{"formula": "tetragonal Pd4Se(001)/cubic Sc4C3(100) interface", "xc": "r2SCAN+rVV10 with HSE06 band edges", "remark": "this method failed a lab check: a barrier's change between two metals on one substrate", "electron barrier [eV]": 0.96, "hole barrier [eV]": 0.01}
{"formula": "hexagonal Ru(0001)/trirutile Bi2MgO6(101) interface", "xc": "r2SCAN+rVV10", "shortest distance across [Å]": 1.99, "interface dipole [eV]": -1.69}
{"formula": "Zn(0001)/TiSi2(010) (C54 type) interface", "xc": "r2SCAN+rVV10", "work of separation [J/m²]": 2.04, "contact angle [degrees]": 0, "spacing [Å]": 1.57}
{"formula": "Sm/ZnTe(110) Schottky junction", "xc": "r2SCAN with HSE06 band edges", "remark": "this method failed a lab check: a barrier's change between two contacts on one III–V crystal; this method failed a lab check: a barrier's change between two nitrides or other such compounds on Si or Ge; 4f levels left out", "electron barrier [eV]": 0.83, "hole barrier [eV]": 1.12}
{"formula": "interface of β-Al1.25In0.5Ga0.25O3 with β-(AlxGa1−x)2O3 (x = 0.25), (−201) orientation, at the in-plane lattice constant of β-Al0.5Ga1.5O3", "xc": "a dielectric-dependent hybrid + SOC", "electron barrier from the first layer into the second [eV]": -0.185, "computed first layer's gap [eV]": 5.565, "computed second layer's gap [eV]": 5.554}
{"formula": "Pm-3n V3Ge(111) on P63/mmc MoSe2(0001)", "xc": "r2SCAN+rVV10", "shortest distance across [Å]": 2.44, "interface dipole [eV]": -0.71}
{"formula": "Pt/AlAs(001) Schottky junction", "xc": "r2SCAN with HSE06 band edges", "remark": "this method failed a lab check: a barrier's change between two contacts on one III–V crystal; this method failed a lab check: a barrier's change between two nitrides or other such compounds on Si or Ge", "electron barrier [eV]": 1.04, "hole barrier [eV]": 0.95, "experiment": "Pt on AlAs: Schottky barrier for electrons 1 eV (300 K, n-type, highest reported value)"}
{"formula": "orthorhombic FeAl3Si2(100)/monoclinic ZrO2(110) interface", "xc": "r2SCAN+rVV10 with HSE06 band edges", "remark": "this method failed a lab check: a barrier's change between two metals on one substrate", "electron barrier [eV]": 1.17, "hole barrier [eV]": 4.03}